compound	case	theory	remark	E_seg at the most stable segregation site, relative to a substitutional site in bulk NiAl (negative if bound) [eV]
Ni-site Ta at the [1-10] symmetric tilt Σ3 (111) grain boundary in CsCl-type NiAl	A = 0.57 nm² per solute	GGA-PBEsol	not checked against measurements	-0.66